First-principles data

When InCu7O4 (space group C2/m, no. 12) is calculated with MACE-MPA-0 (machine-learned potential), the volume is 14 Å³ per atom.

We ran DFT-PBEsol on LaYTi2O6 (space group I-42m, no. 121) and found that its volume is 12 Å³ per atom.

When K2Mn2Ge2O7 (space group P-31m, no. 162) is calculated with PBE+U, the volume is 14 Å³ per atom.

When Ba2AuGaF8 (space group P4mm, no. 99) is calculated with PBE+D3(BJ), the volume is 16 Å³ per atom.